{"compound": "Si_Mo at the (114)[1-10] symmetric tilt grain boundary in C11b MoSi2", "system": "a single antisite in a boundary cell of area 0.81 nm²", "method": "r2SCAN", "remark": "not checked against measurements; the host has moments that may be an artifact; the fracture surfaces are metastable", "ΔE_seg^s, bulk MoSi2 substitutional site → most stable site on either fracture surface, antisite atom (negative if segregation is favored) [eV]": -5.91}
{"compound": "S-for-Si substitution at the coincidence interface of Ru(0001) on tetragonal MoSi2(110)", "system": "interfacial solute density of one atom per 1.24 nm², 7:19 surface cells in coincidence at 4.2°, ruthenium layer strained by 1.6% and 1.3%", "method": "r2SCAN", "remark": "not checked against measurements; an idealized interface, with no sites tried inside the Ru; the conductor would break within itself first", "fracture-surface segregation energy of a substitutional solute relative to bulk MoSi2, solute on the MoSi2 side (negative if bound) [eV]": -2.64}
{"compound": "Al substituting for Si at the coincidence interface of tetragonal MoSi2(110) with bcc Ta(110)", "system": "one solute atom per 1.06 nm², matched at 3:7 surface cells, rotated by 24.7°, Ta strained by 1.4% and -3.1%", "method": "r2SCAN", "remark": "not checked against measurements; an idealized interface, with no sites tried inside the Ta; the conductor would break within itself first", "fracture-surface segregation energy of a substitutional solute relative to bulk MoSi2, solute on the MoSi2 side (negative if bound) [eV]": -0.27}